{"compound": "Mn3S8Y3", "space_group": "R-3m", "method": "r²SCAN", "remark": "not the ground state", "electronic density of states near the Fermi level (within about 0.4 eV) [states/eV per atom]": 0.175, "DOS spin polarization near E_F [%]": 99.94, "largest single-site spin moment (m_max) [Bohr magnetons]": 4.357}